First-principles data

[HSE] Bi4Ca4O8IBr3 (space group Cm), -1% equibiaxial strain in (010): calculated electronic band gap = 4.1 eV
[r²SCAN0] Sn2GeCdSe4 (space group Pm), cell parameters taken from Sn2GeZnSe4: calculated electronic band gap = 0.6 eV
[DD-RSH-CAM] Cs2TeAt6 (space group I4/mmm): calculated electronic band gap = 1.7 eV
[GGA-PBEsol] Cd3MgS3Se (space group Pmmm): calculated electronic band gap = 0.0 eV
[GGA-PBEsol] Ga2CuNiPt4 (space group P4/mmm): calculated electronic band gap = 0.0 eV
[HSE] CdPb4Te5 (space group Immm): calculated electronic band gap = 0.5 eV
[BLYP] Al8Ni2Rh4PtIr (space group Imm2), [001] axis strained uniaxially by -4.5%: calculated electronic band gap = 0.0 eV
[HSE] Cd2Ba3P4 (space group C2/m): calculated electronic band gap = 0.0 eV